Simulation summary

hydroxylated hexagonal La2O3(0001), with 10.0 OH per nm², band of the bend of OH bonded to three La (the 3rd highest in wavenumber of 3 such; 2 modes per cell) at the reacting site before the step O-HfCl3* + H2O → O-HfCl2(OH)* + HCl (earlier: HfCl4 binds at O-H and loses Cl as HCl), 1.2 nm² cell
functional: r2SCAN+rVV10
remark: not checked against measurements; one of several forms of this termination; less sure, as it couples to atoms that were held
I_IR per cell (E ⊥ surface): 1.7 km/mol

amorphous SiO2 with 4.1 OH per nm², band of the bend of OH bonded to Hf and Si (the lower in wavenumber of 2 such; one mode per cell) at the reacting site before the step (O)2HfCl2* + H2O → (O)2HfCl(OH)* + HCl (earlier: HfCl4 binds at O-H and loses Cl as HCl, then the grafted group loses Cl as HCl to another O-H), 1.5 nm² cell
functional: HSE06-D3(BJ)
remark: not checked against measurements; one small patch, and a learned potential made the glass; less sure, as it couples to atoms that were held
I_IR per cell (E ⊥ surface): 15 km/mol

Si(111), with one H on each top Si atom, band of the antisymmetric C-H stretch of CH3 bonded to Si (6 modes per cell) at the reacting site after the step Si-H* + SiMe3(NMe2) → Si-SiMe3* + HNMe2, 1.2 nm² cell
functional: r2SCAN+rVV10
remark: not checked against measurements; the product may have lower forms
I_IR per cell (E ⊥ surface): 14 km/mol

Mo(110), with half a layer of O in threefold hollows (2×1), band of the up-and-down vibration of H bonded to three Mo (mixed with the in-plane vibration of H bonded to three Mo; one mode per cell) at the reacting site after the step NH3 → NH2* + H* (NH3 dissociates at a bond to H), 1.1 nm² cell
functional: r2SCAN+rVV10
remark: not checked against measurements; the product may have lower forms
I_IR per cell (E ⊥ surface): 1.6 km/mol

HfO₂(1̄11) (monoclinic, clean surface), band of the Mo-O stretch of O bonded to Mo (one mode per cell) at the reacting site after the step MoF6 → MoF5* + F*, 1.3 nm² cell
functional: r2SCAN+rVV10
remark: not checked against measurements; other bonds also changed, which the equation doesn't show; the product may have lower forms
I_IR per cell (E ⊥ surface): 7.1 km/mol

Ru(0001) (clean), band of the torsion of CH3 bonded to N (the higher in wavenumber of 2 such; 6 modes per cell) at the reacting site after the step Ta(NMe2)5 → Ta(NMe2)4* + NMe2*, 1.0 nm² cell
functional: rev-vdW-DF2
remark: not checked against measurements; the product may have lower forms
I_IR per cell (E ⊥ surface): 0.3 km/mol

Ir(111) (clean), band of the C-C stretch of CH bonded to two C and Ru (the lower in wavenumber of 2 such; one mode per cell) at the reacting site after the step RuCp2 → Ru(C5H5)* + C5H5*, 1.0 nm² cell
functional: rev-vdW-DF2
remark: not checked against measurements; the product may have lower forms
I_IR per cell (E ⊥ surface): 4.8 km/mol

hydroxylated α-Al2O3(0001), with 15.3 bridging OH per nm², band of the Al-O stretch of OH bonded to two Al and Mo (mixed with the Al-O stretch of O bonded to two Al and Mo; one mode per cell) at the reacting site after the step O-H* + O-MoF5* → (O)2MoF4* + HF (earlier: MoF6 binds at O-H and loses F as HF), 1.4 nm² cell
functional: r2SCAN+rVV10
remark: not checked against measurements; the product may have lower forms; less sure, as it couples to atoms that were held
I_IR per cell (E ⊥ surface): 5.1 km/mol

a-InGaZnO₄ with 6.9 surface OH sites per nm², band of the bend of OH bonded to two Zn (one mode per cell) at the reacting site before the step O-H* + SiH3(NiPr2) → O-SiH3* + HNiPr2, 1.2 nm² cell
functional: rev-vdW-DF2
remark: not checked against measurements; one small patch, and a learned potential made the glass
I_IR per cell (E ⊥ surface): 0.5 km/mol

β-Si3N4(0001) with 6.0 NH2 and 6.0 NH per nm², band of the twist of CH2 bonded to C and N (mixed with the rock of CH3 bonded to C; the lower in wavenumber of 2 such; one mode per cell) at the reacting site before the step N-Hf(NH2)(NEtMe)2* + NH3 → N-Hf(NH2)2(NEtMe)* + HNEtMe (earlier: Hf(NEtMe)4 binds at N-H and loses NEtMe as HNEtMe, then NH3 replaces the grafted group's NEtMe with NH2, releasing HNEtMe), 1.5 nm² cell
functional: rev-vdW-DF2
remark: not checked against measurements
I_IR per cell (E ⊥ surface): 0.1 km/mol